Calculated properties

trigonal Cd6S3SeTe2 (P3m1) by RPBE (remark: doubtful: it includes the strain energy of another functional's geometry) -> enthalpy of formation -0.47 eV atom⁻¹
monoclinic lanthanum scandium gallium nitride (LaSc5GaN7) (Cm) by DFT-LDA (remark: doubtful: it includes the strain energy of another functional's geometry) -> enthalpy of formation -1.87 eV atom⁻¹
ordered W0.5Mo0.5Te2, 2D sheet by DFT (PBEsol) -> enthalpy of formation -0.16 eV atom⁻¹
Cs2Fe2Cl3I3 (Cm) by LAK (remark: doubtful: it includes the strain energy of another functional's geometry) -> enthalpy of formation -1.38 eV atom⁻¹
Ta2VMoP4 (Pm) by DFT (PBE) -> enthalpy of formation -0.75 eV atom⁻¹
hexagonal lead strontium tin oxide (PbSrSn2O6) (P-6m2) by r2SCAN meta-GGA -> enthalpy of formation -1.72 eV atom⁻¹
fluorite-type lanthanum dihydride, CaF2-type starting structure by DFT (PBEsol) -> enthalpy of formation -0.68 eV atom⁻¹ [experiment: formation enthalpy = -210 kJ/mol, or -0.726 eV/atom]
tetragonal lithium lutetium oxide (LiLuO2) (I41/amd) by DFT (PBEsol) -> enthalpy of formation -3.15 eV atom⁻¹
AlHf3C2 MAX phase (P63/mmc) by MACE-MPA-0 (machine-learned potential) -> enthalpy of formation -0.85 eV atom⁻¹
tetragonal hafnium niobium nitride (Hf4NbN5) (I4/mmm) by DFT (PBEsol) (remark: doubtful: it includes the strain energy of another functional's geometry) -> enthalpy of formation -1.80 eV atom⁻¹
trigonal In3As2Sb (P3m1) by r2SCAN+D3(BJ) -> enthalpy of formation -0.30 eV atom⁻¹
tetragonal lithium cobalt niobium oxide (LiCoNbO4) (P4322) by DFT (PBEsol) -> enthalpy of formation -1.98 eV atom⁻¹